Calculated properties

A Ga atom (bonded to 4 O; 3.26 Å from the defect) at an O vacancy holding one H (charge +1; as H on metal; the missing O was bonded to 1 In, 1 Ga and 2 Zn; nearest metals Ga at 1.9 Å, Zn at 2.4 Å, Zn at 2.5 Å, In at 2.8 Å and Ga at 3.3 Å) in InGaZnO4 quenched into the amorphous state at 270 K ps⁻¹ was studied in r2SCAN meta-GGA (remark: such values missed their lab check; a learned potential made the glass), where its ⁷¹Ga quadrupolar coupling constant C_Q equals -9.6 MHz and its η (EFG) equals 0.37.